heavily thallium-doped 4H-SiC (P6_3mc) with 1.56% carbon-site substitution (7.6×10²⁰ cm⁻³), periodic array of neutral dopants, site beside 4 Si (hexagonal), at the undoped r2SCAN lattice, site symmetry 3m, no spin-orbit coupling | LAK on r2SCAN geometries (remark: not checked against measurements; another form is close in energy, and other methods may prefer it) | scattering potential of the dopant for valence band holes (product of cell volume and r.m.s. matrix element, wave vector change 0.59 Å⁻¹, 0.14 eV from the band edge): 110 eV Å³
crystalline BP (F-43m) containing 3.12 Ge_P impurities per hundred P sites (1.3×10²¹ cm⁻³), periodic array of neutral dopants, at the undoped r2SCAN lattice, no spin-orbit coupling | TASK on r2SCAN geometries (remark: not checked against measurements) | scattering potential of the dopant for valence band holes (product of cell volume and r.m.s. matrix element, wave vector change 0.69 Å⁻¹, 0.43 eV from the band edge): 76 eV Å³
BAs (F-43m) with Si on 1.56% of the As sites (5.7×10²⁰ cm⁻³), periodic array of neutral dopants, at the undoped r2SCAN lattice, no spin-orbit coupling | TASK on r2SCAN geometries (remark: not checked against measurements) | scattering potential of the dopant for valence band holes (product of cell volume and r.m.s. matrix element, wave vector change 0.57 Å⁻¹, 0.35 eV from the band edge): 27 eV Å³
HfS2 (P-3m1) with N on 5.56% of the S sites (1.7×10²¹ cm⁻³), bulk layered crystal, periodic array of neutral dopants, at the undoped r2SCAN+rVV10 lattice, no spin-orbit coupling | LAK on r2SCAN+rVV10 geometries (remark: not checked against measurements) | scattering potential of the dopant for valence band holes (product of cell volume and r.m.s. matrix element, wave vector change 0.76 Å⁻¹, 0.24 eV from the band edge): 25 eV Å³